First-principles data

- CrPt5 (space group P4/mmm): MACE-MPA-0 (machine-learned potential) VRH shear modulus G 70.20 GPa, Young's modulus (Voigt–Reuss–Hill average) 191.4 GPa, c11 352.2 GPa, c12 142.4 GPa, c13 197.5 GPa, c33 318.2 GPa